Formula; System; Method; Remark; Result
bare ruthenium(0001); "reaction Hf(NMe2)4 → C8H23HfN4* + H* (by C-H scission; Hf(NMe2)4 = tetrakis(dimethylamido)hafnium) at a full inhibitor layer of trimethylamine (bound by NMe3 → C3H8N* + ½ H2; 3.2 per nm²), 1.57 nm² surface unit cell, gas-phase pressure of 10 Pa"; transition-state theory on r²SCAN+rVV10; "not checked against measurements; assumes that the H is carried off; with estimated vibrations"; "log₁₀ of the net reaction rate per surface site (s⁻¹) at 150 °C, side reactions ignored -10.8; log₁₀ of the net reaction rate per surface site (s⁻¹) at 250 °C, side reactions ignored -10.1; log₁₀ of the net reaction rate per surface site (s⁻¹) at 350 °C, side reactions ignored -9.5"
amorphous Si3N4 with 4.3×10¹⁴ cm⁻² NH2 and 4.3×10¹⁴ cm⁻² NH; "reaction N-H* + Ru(EtCp)(dmpd) → N-Ru(EtCp)* + Hdmpd (Ru(EtCp)(dmpd) = (2,4-dimethylpentadienyl)(ethylcyclopentadienyl)ruthenium) at a full inhibitor layer of acetylacetone (enol) (bound by Hacac + NH2* → C5H7O2* + NH3; 3.4 per nm²), less one molecule per cell,, 1.16 nm² surface unit cell, gas-phase pressure of 10 Pa"; transition-state theory on HSE06-D3(BJ)//r²SCAN+rVV10; "not checked against measurements; a higher saddle may lie on the way; crowded by its periodic images; from a constrained structure, not a true saddle; its edge-sharing tetrahedra may be unusually reactive; one patch of a glass that a learned potential made; the constraint may raise the top; the separated products may be too high; the slab has a lower form; with estimated vibrations"; "log₁₀ of the net reaction rate per surface site (s⁻¹) at 150 °C, side reactions ignored -29.8; log₁₀ of the net reaction rate per surface site (s⁻¹) at 250 °C, side reactions ignored -24.4; log₁₀ of the net reaction rate per surface site (s⁻¹) at 350 °C, side reactions ignored -20.7"
bare copper(111); "reaction HfCl4 → HfCl3* + Cl* at a full inhibitor layer of pivalic acid (bound by tBuCOOH → C5H9O2* + ½ H2; 3.4 per nm²), less one molecule per cell,, 1.48 nm² surface unit cell, gas-phase pressure of 10 Pa"; transition-state theory on r²SCAN+rVV10; "not checked against measurements; the inhibitors move aside, over an unknown barrier; the product can fall back, so it assumes a further step that takes 1 s; with estimated vibrations"; "log₁₀ of the net reaction rate per surface site (s⁻¹) at 150 °C, side reactions ignored 0.0; log₁₀ of the net reaction rate per surface site (s⁻¹) at 250 °C, side reactions ignored 0.2; log₁₀ of the net reaction rate per surface site (s⁻¹) at 350 °C, side reactions ignored 0.3"
a-SiO2 slab with 4.1 surface OH per nm²; "reaction O-H* + Hf(NEtMe)4 → O-Hf(NEtMe)3* + HNEtMe (Hf(NEtMe)4 = tetrakis(ethylmethylamido)hafnium) at a full inhibitor layer of acetic acid (bound by AcOH + OH* → C2H3O2* + H2O; 3.4 per nm²), 1.45 nm² surface unit cell, gas-phase pressure of 10 Pa"; transition-state theory on ωB97M-V//r²SCAN+rVV10; "not checked against measurements; from a constrained structure, not a true saddle; one patch of a glass that a learned potential made; the slab has a lower form; with estimated vibrations"; "log₁₀ of the net reaction rate per surface site (s⁻¹) at 150 °C, side reactions ignored -2.6; log₁₀ of the net reaction rate per surface site (s⁻¹) at 250 °C, side reactions ignored -3.6; log₁₀ of the net reaction rate per surface site (s⁻¹) at 350 °C, side reactions ignored -4.3"
a-Al2O3 slab with 7.2 surface OH per nm²; "reaction MoCl5 → MoCl4* + Cl* at a full inhibitor layer of pyrrole (bound by pyrrole + OH* → C4H4N* + H2O; 2.7 per nm²), 1.11 nm² surface unit cell, gas-phase pressure of 10 Pa"; transition-state theory on optB88-vdW//r²SCAN+rVV10; "not checked against measurements; one patch of a glass that a learned potential made; the product can fall back, so it assumes a further step that takes 1 s; the slab has a lower form; with estimated vibrations"; "log₁₀ of the net reaction rate per surface site (s⁻¹) at 250 °C, side reactions ignored -6.6; log₁₀ of the net reaction rate per surface site (s⁻¹) at 400 °C, side reactions ignored -8.2; log₁₀ of the net reaction rate per surface site (s⁻¹) at 550 °C, side reactions ignored -9.2"
a-Ta2O5 slab with 4.7 surface OH per nm²; reaction MoO2Br2 → MoO2Br* + Br*, 1.27 nm² surface unit cell, gas-phase pressure of 10 Pa; transition-state theory on ωB97M-V//r²SCAN+rVV10; "r2SCAN+rVV10 missed its lab check on sticking probabilities; a higher saddle may lie on the way; includes a surface proton's move; one patch of a glass that a learned potential made; other bonds change too; the product can fall back, so it assumes a further step that takes 1 s; the saddle may be that of another motion; the slab has a lower form; with estimated vibrations"; "log₁₀ of the net reaction rate per surface site (s⁻¹) at 150 °C, side reactions ignored 4.2; log₁₀ of the net reaction rate per surface site (s⁻¹) at 250 °C, side reactions ignored 3.9; log₁₀ of the net reaction rate per surface site (s⁻¹) at 350 °C, side reactions ignored 1.3; log₁₀ of the net reaction rate per surface site (s⁻¹) at 450 °C, side reactions ignored -0.8"
a-HfO2 slab with 6.7 surface OH per nm²; "reaction O-H* + Hf(MeCp)2Me2 → O-Hf(MeCp)2Me* + CH4 (Hf(MeCp)2Me2 = dimethylbis(methylcyclopentadienyl)hafnium) at a full inhibitor layer of (dimethylamino)trimethylsilane (bound by SiMe3(NMe2) + H* → SiC3H9* + C2H7N; 2.5 per nm²), less one molecule per cell,, 1.19 nm² surface unit cell, gas-phase pressure of 10 Pa"; transition-state theory on rev-vdW-DF2//r²SCAN+rVV10; "not checked against measurements; one patch of a glass that a learned potential made; other bonds change too; with estimated vibrations"; "log₁₀ of the net reaction rate per surface site (s⁻¹) at 150 °C, side reactions ignored -10.4; log₁₀ of the net reaction rate per surface site (s⁻¹) at 250 °C, side reactions ignored -9.0; log₁₀ of the net reaction rate per surface site (s⁻¹) at 350 °C, side reactions ignored -8.0"
hydroxylated m-ZrO2(-111) with 4.5 bridging OH/nm²; "reaction O-H* + Hf(NMe2)4 → O-Hf(NMe2)3* + HNMe2 (Hf(NMe2)4 = tetrakis(dimethylamido)hafnium) at a full inhibitor layer of trimethoxy(propyl)silane (bound by Si(nPr)(OMe)3 + H* → SiC5H13O2* + CH4O; 2.3 per nm²), less one molecule per cell,, 1.33 nm² surface unit cell, gas-phase pressure of 10 Pa"; transition-state theory on HSE06-D3(BJ)//r²SCAN+rVV10; "not checked against measurements; with estimated vibrations"; "log₁₀ of the net reaction rate per surface site (s⁻¹) at 150 °C, side reactions ignored 4.1; log₁₀ of the net reaction rate per surface site (s⁻¹) at 250 °C, side reactions ignored 4.1; log₁₀ of the net reaction rate per surface site (s⁻¹) at 350 °C, side reactions ignored 4.0"
clean (100) surface of TiN; "reaction MoO2Cl2 → MoO2Cl* + Cl* at a full inhibitor layer of pyridine (bound by pyridine → C5H4N* + ½ H2; 4.5 per nm²), 1.78 nm² surface unit cell, gas-phase pressure of 10 Pa"; transition-state theory on r²SCAN+rVV10; "not checked against measurements; from a constrained structure, not a true saddle; the adsorbed precursor is ionized, so this holds only at about one per cell; the product can fall back, so it assumes a further step that takes 1 s; the top may be a constrained point on the way into the layer; with estimated vibrations"; "log₁₀ of the net reaction rate per surface site (s⁻¹) at 250 °C, side reactions ignored 3.6; log₁₀ of the net reaction rate per surface site (s⁻¹) at 400 °C, side reactions ignored -0.2; log₁₀ of the net reaction rate per surface site (s⁻¹) at 550 °C, side reactions ignored -2.7"
GaN(0001) with 75% of the surface Ga atoms bearing OH and 25% bearing H2O; reaction OH* + BuSH → SBu* + H2O (BuSH = butanethiol), 1.05 nm² surface unit cell, gas-phase pressure of 10 Pa; transition-state theory on HSE06-D3(BJ)//r²SCAN+rVV10; "r2SCAN+rVV10 missed its lab check on sticking probabilities; a lower path may exist; other bonds change too; the polar slab has an unscreened field; the slab has a lower form"; "log₁₀ of the net reaction rate per surface site (s⁻¹) at 150 °C, side reactions ignored -8.1; log₁₀ of the net reaction rate per surface site (s⁻¹) at 250 °C, side reactions ignored -7.0; log₁₀ of the net reaction rate per surface site (s⁻¹) at 350 °C, side reactions ignored -6.3; log₁₀ of the net reaction rate per surface site (s⁻¹) at 450 °C, side reactions ignored -5.8"
bare Mo(110); "reaction MoO2Cl2 → MoO2Cl2* (between the inhibitors) at a full inhibitor layer of ethanethiol (bound by EtSH → C2H5S* + ½ H2; 5.9 per nm²), 1.54 nm² cell, gas at 10 Pa"; transition-state theory on optB88-vdW//r²SCAN+rVV10; "not checked against measurements; from a constrained structure, not a true saddle; the adsorbed precursor is ionized, so this holds only at about one per cell; the inhibitors move aside, over an unknown barrier; the top may be a constrained point on the way into the layer; with estimated vibrations"; "log₁₀ of the net reaction rate per surface site (s⁻¹) at 250 °C, side reactions ignored 0.3; log₁₀ of the net reaction rate per surface site (s⁻¹) at 400 °C, side reactions ignored 0.2; log₁₀ of the net reaction rate per surface site (s⁻¹) at 550 °C, side reactions ignored 0.1"
bare W(110); "reaction Ru(EtCp)2 → C14H17Ru* + H* (by C-H scission; Ru(EtCp)2 = bis(ethylcyclopentadienyl)ruthenium) at a full inhibitor layer of trimethoxy(propyl)silane (bound by Si(nPr)(OMe)3 → SiC5H13O2* + CH2O* + ½ H2; 2.0 per nm²), 1.48 nm² cell, gas at 10 Pa"; transition-state theory on rev-vdW-DF2//r²SCAN+rVV10; "not checked against measurements; assumes that the H is carried off; the inhibitors move aside, over an unknown barrier; with estimated vibrations"; "log₁₀ of the net reaction rate per surface site (s⁻¹) at 150 °C, side reactions ignored -4.9; log₁₀ of the net reaction rate per surface site (s⁻¹) at 250 °C, side reactions ignored -4.3; log₁₀ of the net reaction rate per surface site (s⁻¹) at 350 °C, side reactions ignored -3.9"
bare platinum(111); "reaction MoCl5 → MoCl4* + Cl* at a full inhibitor layer of bis(dimethylamino)dimethylsilane (bound by SiMe2(NMe2)2 → SiC6H17N2* + ½ H2; 1.2 per nm²), less one molecule per cell,, 1.67 nm² surface unit cell, gas-phase pressure of 10 Pa"; transition-state theory on optB88-vdW//r²SCAN+rVV10; "not checked against measurements; its electronic state is in doubt; the product can fall back, so it assumes a further step that takes 1 s; with estimated vibrations"; "log₁₀ of the net reaction rate per surface site (s⁻¹) at 250 °C, side reactions ignored -0.2; log₁₀ of the net reaction rate per surface site (s⁻¹) at 400 °C, side reactions ignored 0.0; log₁₀ of the net reaction rate per surface site (s⁻¹) at 550 °C, side reactions ignored 0.1"
clean C54-TiSi2(001); "reaction BuSH → C4H9S* + H* (by C-H scission; BuSH = butanethiol), 1.57 nm² surface unit cell, gas-phase pressure of 10 Pa"; transition-state theory on r²SCAN+rVV10; "this method missed its lab check on sticking probabilities; assumes that the H is carried off; other bonds change too; the slab has a lower form; with estimated vibrations"; "log₁₀ of the net reaction rate per surface site (s⁻¹) at 150 °C, side reactions ignored 1.7; log₁₀ of the net reaction rate per surface site (s⁻¹) at 250 °C, side reactions ignored 3.1; log₁₀ of the net reaction rate per surface site (s⁻¹) at 350 °C, side reactions ignored 2.6; log₁₀ of the net reaction rate per surface site (s⁻¹) at 450 °C, side reactions ignored 2.1"
a-TiO2 slab with 4.1 surface OH per nm²; "reaction MoCl5 → MoCl4* + Cl* at a full inhibitor layer of acetic acid (bound by AcOH + OH* → C2H3O2* + H2O; 4.1 per nm²), less one molecule per cell,, 1.46 nm² surface unit cell, gas-phase pressure of 10 Pa"; transition-state theory on optB88-vdW//r²SCAN+rVV10; "not checked against measurements; one patch of a glass that a learned potential made; the product can fall back, so it assumes a further step that takes 1 s; with estimated vibrations"; "log₁₀ of the net reaction rate per surface site (s⁻¹) at 250 °C, side reactions ignored -6.9; log₁₀ of the net reaction rate per surface site (s⁻¹) at 400 °C, side reactions ignored -8.5; log₁₀ of the net reaction rate per surface site (s⁻¹) at 550 °C, side reactions ignored -9.5"